Calculated properties

Cd5ZnSeS3Te2 [Cm] (-3% biaxial strain in the (010) plane, other dimensions held) was studied in PET-OMAD-S (machine-learned potential), where its energy relative to the unstrained cell equals 19.16 meV/atom and its mean in-plane stress, positive in tension equals -3.971 GPa.
Mg3BN3 [P4/mmm, #123] (external pressure of 8 GPa) was studied in PET-MAD-S 1.6 (machine-learned potential) (remark: without LO-TO splitting), where its top optical phonon equals 1813 cm-1.
La3Se2SF3 [R32] was studied in DFT (PBEsol), where its elastic constant C13 equals 35.59 GPa, its elastic constant C33 equals 143.7 GPa, its elastic constant C44 equals 37.51 GPa, its Poisson's ratio (Hill average) equals 0.294, its longitudinal speed of sound in a polycrystal equals 4.935 km/s and its transverse speed of sound in a polycrystal equals 2.667 km/s.
Ta8Co3C [P422, #89] was studied in DFT (PBEsol), where its elastic constant C33 equals 403.9 GPa, its elastic constant C44 equals 111.2 GPa, its Poisson's ratio (Hill average) equals 0.314, its longitudinal speed of sound in a polycrystal equals 5.001 km/s, its transverse speed of sound in a polycrystal equals 2.603 km/s and its elastic Debye temperature equals 355.6 K.
LiHSe [Cc] (-1.6% uniaxial strain along [001]) was studied in PET-OMat-S (machine-learned potential), where its lowest optical phonon at the zone centre (negative if imaginary) equals 76.05 cm⁻¹.
Ga4SnO8 [C2/m, #12] was studied in B3LYP, where its calculated smallest direct gap equals 4.351 eV.
Zr3Nb3N4 [R32, #155] was studied in r2SCAN meta-GGA (remark: doubtful), where its resistivity from phonons at 300 K (in the basal plane) equals 153.8 μΩ cm, its resistivity from phonons at 300 K (along c) equals 185.5 μΩ cm, its electron-phonon coupling constant λ equals 1.302 and its electrons' mean free path at 300 K equals 1.406 nm.
MgHg2BeZn2S6 [Cm, #8] was studied in HSE06 hybrid DFT (remark: doubtful: it includes the strain energy of another functional's geometry), where its energy of mixing from MgHg2Zn3S6 and MgHg2Be3S6 in the Cm structure equals 12.66 meV/atom.
Within PET-OMat-S (machine-learned potential), Ti2Os3P2 [R3m] is found to have an elastic constant C44 of 59.11 GPa, a Poisson's ratio (Hill average) of 0.358, a longitudinal speed of sound in a polycrystal of 5.087 km/s, a transverse speed of sound in a polycrystal of 2.389 km/s and an elastic Debye temperature of 325.9 K.
Within r2SCAN meta-GGA, AgCd2GaSe4 [I-42m, #121] is found to have a hole mass (harmonic mean over directions) of 0.276 m_e.
Zn6SnO8 [Fm-3m, #225] was studied in optPBE-vdW, where its mean electron mass equals 0.19 m_e.
Within DFT (PBEsol), TaNbGe [Fmmm, #69] is found to have a phonon-limited resistivity at 300 K of 58.9 μΩ cm.
Within r2SCAN meta-GGA, SrCaPtAg [C2] is found to have a density of states within about 0.4 eV of the Fermi level of 0.397 states/eV per atom and a highest zone-centre vibration of the computed cell of 183.2 cm⁻¹.
CaMgBiBr [R-3m, #166] (in the unit cell of CaMgBiI) was studied in evGW0@r2SCAN, where its calculated band gap equals 2.29 eV.
La2CN2O2 [P-3m1, #164] was studied in DD-PBE0, where its calculated band gap equals 5.83 eV.
Within DFT (PBEsol), GeSiO4 [Cmmm, #65] ((001) plane strained biaxially by +2%) is found to have an energy relative to the unstrained cell of 8.383 meV/atom and a mean in-plane stress, positive in tension of 7.814 GPa.